r2SCAN+rVV10 predicts that the reaction SnH2* → SnH* + H* (decomposition of an adsorbed fragment; the group's H moves to a surface Ge atom that is bonded to its site) bridging neighbouring atoms of two dimers in one row (Ge and Ge) on otherwise clean Ge(001)-2×1 (2.56 nm² cell) (remark: a state with two lone dangling bonds may have a lower, spin-polarized form; the surface rearranged as it relaxed) has a change in the calculated reaction energy on including ZPE of 0.02 eV.

r2SCAN+rVV10 gives the reaction Al-O + H2 → Al-H + H-O of one molecule with one Al-O bond in a-Al3O3N (for one 1.9 Å Al–O bond chosen for its low-energy transition state, attacked Al coordinated by 5 O, leaving O by 3 Al, Al–O–Al angles 122° and 145° to that bond) (remark: a learned potential made the glass; the molecule falls apart with no barrier) a ZPE correction to ΔE_rxn (relative to the separated gas molecule and glass) of 0.27 eV.

r2SCAN+rVV10 predicts that the reaction Al-O + H2 → Al-H + H-O of one molecule with one Al-O bond in a-Al2SiO5 (one representative bond, d(Al–O) = 1.74 Å, forming ∠Al–O–Al = 100° and 129°, attacked Al bound to 4 O, leaving O to 3 Al) (remark: a learned potential made the glass; other bonds change too; the attacked bond doesn't fully break) has a ZPE correction to ΔE_rxn (relative to the separated gas molecule and glass) of 0.26 eV.

r2SCAN+rVV10 predicts that the reaction La-O + HCl → La-Cl + H-O of one molecule with one La-O bond in a-LaAlO3 (for cleavage of one typical La–O bond of length 2.7 Å, La center bound to 7 O, departing O bound to 2 Al and 2 La, angles at O of 77°, 92° and 134° to the bond) (remark: a learned potential made the glass; other bonds change too; the molecule falls apart with no barrier; the attacked bond doesn't fully break; includes a lasting rearrangement of the glass) has a ZPE correction to ΔE_rxn (relative to the separated gas molecule and glass) of 0.15 eV.

r2SCAN+rVV10 predicts that the etch step *RuO3 + *F → RuO3F(g) (the Ru is an adatom, and takes F from the terrace) on Ru(10-10) bearing 4.4 terrace F per nm² (0.92 nm² slab cell) (remark: r2SCAN+rVV10's magnetism here may be an artefact; the open-shell product is less sure) has a zero-point contribution to ΔE_rxn to the separated products of -0.01 eV.

r2SCAN+rVV10 gives the etch step *IrF5 + *F → IrF6(g) (the Ir is an adatom, and takes F from the terrace) on Ir(111) bearing 8.8 terrace F per nm² (1.02 nm² slab cell) (remark: the open-shell product is less sure) a zero-point contribution to ΔE_rxn to the separated products of 0.00 eV.

r2SCAN+rVV10 gives the etch step (*Si)2SiI2 + I2(g) → (*Si)SiI3 + *SiI (I2 breaking the Si-Si back bond; once the site has reacted with 1 HI) on Si(111), with one H on each top Si atom (1.15 nm² cell) (remark: a ligand bridges two atoms, which the equation doesn't show; other bonds change too) a zero-point energy difference, product minus isolated reactants of -0.01 eV.

r2SCAN+rVV10 gives the reaction O-H* + O-Mg(EtCp)* → (O)2Mg* + EtCpH (later ligand exchange; following O-H* + Mg(EtCp)2 → O-Mg(EtCp)* + EtCpH; the grafted Mg is bonded to one O and two OH of the surface) on hydroxylated MgO(111), with 13.1 bridging OH per nm² (A_cell = 0.91 nm²) a ZPVE correction to the reaction energy to the separated products of 0.01 eV.